DFT results

r²SCAN predicts that RuIr₃ in #47 has an E_form of -0.02 eV/atom.
PET-OMAD-S (machine-learned potential) gives ScZrZn2 in Amm2 an E_form of -0.28 eV/atom.
r²SCAN predicts that Cu2In2SnSb in P-4m2 has an E_form of 0.02 eV/atom.
PBEsol predicts that AuCu₆Zn in #123 has an E_form of -0.05 eV/atom.
HSE06 gives Mn₂OsAl₃ in #123 (remark: doubtful) an E_form of -0.30 eV/atom.
SevenNet-0 (machine-learned potential) gives RbCdAsF6 in P312 an E_form of -2.24 eV/atom.
PBEsol predicts that ordered Rb₀.₅Li₀.₅O in #194 has an E_form of -1.18 eV/atom.
LAK gives HfTaAg in #129 an E_form of 0.04 eV/atom.
PET-OMAD-S (machine-learned potential) predicts that ordered CuHgInTe₀.₅S₂.₅ in #1 has an E_form of -0.35 eV/atom.
PBEsol gives Al₃AsSb₂ in #156 an E_form of -0.19 eV/atom.
MS-PBEl gives Ge₅Pb₃C₆ in #8 (remark: doubtful: it includes the strain energy of another functional's geometry) an E_form of 0.71 eV/atom.
LDA gives NaLuSb₂O₆ in #146 (remark: doubtful: it includes the strain energy of another functional's geometry) an E_form of -2.25 eV/atom.